1. rhombohedral ZrTi$_2$Ni$_9$ intermetallic (R$\bar{3}$m), (0001) surface, film thickness 12.5 Å: DFT-r2SCAN surface energy 2.48 J/m2
2. trigonal Zn$_2$MgSSe$_2$ (P3m1), (11$\bar{2}$0) surface, film thickness 4.0 Å: AM05 (remark: doubtful: it includes the strain energy of another functional's geometry) surface energy 0.38 J/m2
3. tetragonal barium thorium sulfide Ba$_2$ThS$_6$ (P4$_2$/nmc), (100) surface, film thickness 8.2 Å: HISS (remark: doubtful: it includes the strain energy of another functional's geometry) surface energy 0.52 J/m2
4. tetragonal Y$_8$Al intermetallic (I4/mmm), (110) surface, film thickness 22.1 Å: PET-OMAD-S (machine-learned potential) surface energy 0.88 J/m2
5. tetragonal yttrium palladium silicide YPd$_7$Si$_2$ (I4/mmm), (100) surface, film thickness 6.0 Å: DFT-PBEsol surface energy 1.70 J/m2
6. trigonal Hf$_2$CN$_4$ (P$\bar{3}$m1), (10$\bar{1}$1) surface, film thickness 11.3 Å: DFT-r2SCAN surface energy 1.04 J/m2
7. orthorhombic scandium cobalt arsenide Sc$_2$CoAs (Amm2), (110) surface, film thickness 7.8 Å: DFT-r2SCAN surface energy 1.23 J/m2
8. wolframite-type gallium tantalate, (010) surface, film thickness 5.6 Å: SOGGA (remark: doubtful: it includes the strain energy of another functional's geometry) surface energy 0.74 J/m2